Simulation summary

At the PBEsol ΔSCF on r²SCAN+rVV10 geometries level, a C atom (bonded to O and Ru, and to Cu of the surface; one of 2 alike) of intact adsorbed RuCpEt(CO)2 on bare Cu(111) (coverage 1.14 per nm²) (remark: its lab check passed, but had no case like this) shows a C 1s BE (vs. E<sub>F</sub>, one-point calibration to experiment) of 286.06 eV.
At the r²SCAN+rVV10 level, the reaction O-H* + HfCp(NMe2)3 → O-Hf(C5H5)(NMe2)2* + HNMe2 (first ligand exchange) on (-111) surface of monoclinic ZrO<sub>2</sub>, hydroxylated with 4.5 bridging OH per nm² (1.33 nm² supercell) shows a reaction-induced change in the cell's outward surface dipole, with any gaseous byproduct removed, relative to the surface before the step of 0.02 e Å.
At the r²SCAN molecular dynamics level, one impact of a neutral 25 eV Kr atom on monolayer of WSe2 (incident along the normal, on a line that passes 0.51 Å from Se at the top and 1.48 Å from W 1.7 Å below the top, slab at 0 K, depths below the host's highest atom, negative above it) (remark: one trajectory, not a mean) shows a projectile kinetic energy E<sub>k</sub> at time 1.3 fs of 25.02 eV, a projectile kinetic energy E<sub>k</sub> at time 9.8 fs of 24.94 eV, a projectile kinetic energy E<sub>k</sub> at time 18.5 fs of 24.13 eV, a projectile kinetic energy E<sub>k</sub> at time 27.4 fs of 19.64 eV, a projectile kinetic energy E<sub>k</sub> at time 38.8 fs of 6.17 eV and a projectile kinetic energy E<sub>k</sub> at time 41.7 fs of 4.07 eV.
At the HSE06 on r²SCAN geometries level, a Ga atom (bonded to 4 O; to 5 O without the defect; 3.02 Å from the defect) at interstitial H (charge -1; as H on metal; nearest metals In at 1.7 Å, Zn at 2.2 Å, Ga at 3.0 Å, In at 3.1 Å and In at 3.5 Å) in amorphous In-Ga-Zn oxide (In:Ga:Zn = 10:1:1) (remark: such values missed their lab check; a learned potential made the glass; usually not the lowest form at this charge; includes a lasting rearrangement of the glass) shows a ⁷¹Ga QCC (C_Q) of 19.2 MHz.
According to RPBE-D3//r²SCAN+rVV10, SiMe3(NHSiMe3) adsorbed on fluorinated bixbyite Y2O3(111), with 3.1 bridging F per nm² (not dissociated, surface concentration 0.52E14 cm-2) (remark: not checked against measurements) has an adsorption energy (negative if bound) of -1.04 eV.
At the r²SCAN level, In-substituted polar orthorhombic HfO<sub>2</sub> with In on 6.25% of cation sites and 1.56% of the O sites vacant to compensate it ((111) film with ε<sub>xx</sub> = ε<sub>yy</sub> = +2% in the film plane, one Hf<sub>30</sub>In<sub>2</sub>O<sub>63</sub> SQS supercell, all polar units switched together via the tetragonal phase) (remark: the same calculation in r2SCAN+rVV10 missed its lab check; the tetragonal structure is distorted; real films switch at far lower fields) shows an intrinsic coercive field for forward switching, from the steepest slope of the energy path of 13.9 MV/cm and an E<sub>c</sub>,int from the path's maximum slope, backward direction of 14.1 MV/cm.
According to harmonic transition-state theory on r²SCAN+rVV10//rev-vdW-DF2, Al(CH<sub>3</sub>)<sub>3</sub>I(ads) → Al(CH<sub>3</sub>)<sub>3</sub>(ads) + I(ads) on Al-terminated D023-ZrAl<sub>3</sub>(110) (remark: the same calculation in rev-vdW-DF2 missed its lab check on barriers; only an estimate, as no saddle converged) has a log10 k<sub>b</sub> (s⁻¹ per site, unit coverages) at 300 °C of 5.8.
According to binary-encounter-Bethe (BEB) theory on G0W0 levels//ωB97X-D3(BJ), gaseous Cu(OMe)2 (name: dimethoxocopper) (remark: not checked against measurements) has a maximum total electron-impact ionization cross section of 13.1 Å² and an energy of the electron-impact ionisation cross-section maximum of 94 eV.